the reactant complex of the gas-phase protolysis BBr3 + HN(CH3)2 → BBr2N(CH3)2 + HBr, singlet by ωB97X-D3(BJ) => scissile B–Br bond distance 2.00 angstrom, Mayer bond order (MBO) of the B–Br bond cleaved during the reaction 1.16, scissile H–N bond distance 1.02 angstrom, Mayer bond order (MBO) of the H–N bond cleaved during the reaction 0.92, B-N internuclear distance for the bond formed in going from reactants to products 1.62 angstrom, Mayer bond index of the B-N bond that the reaction creates 0.85
the gas-phase ligand exchange BBr3 + Al(CH3)2Cl → BBr2Cl + Al(CH3)2Br by ωB97X-D3(BJ) => bond length r(B–Br) (reactant 1, reacting bond) 1.89 angstrom, Mayer bond order of the reacting B-Br bond in the first reactant 1.38, atomic charge of B in the first reactant from Hirshfeld population analysis 0.09 e, R_Al–Cl (reacting bond in reactant 2) 2.11 angstrom, second-reactant Mayer bond order for the Al–Cl bond that undergoes reaction 1.14, aluminum partial charge in reactant 2 (Hirshfeld scheme) 0.58 e
transition state of the gas-phase ligand metathesis of BBr3 with GeH4 yielding BHBr2 and GeH3Br, singlet-state reaction by ωB97X-D3(BJ) => B-Br distance (breaking bond) 2.07 angstrom, Mayer bond order of the scissile boron–bromine bond 0.94, Ge-H distance (breaking bond) 1.94 angstrom, Mayer bond order of the scissile germanium–hydrogen bond 0.25, B···H separation in the nascent bond 1.24 angstrom, Mayer bond order of the forming B-H bond 0.69